Y3MgGa in Cmcm / r²SCAN / atomic volume 26.5 Å³ per atom
RhSe4 in P21/c / r2SCAN+rVV10 / atomic volume 22.2 Å³ per atom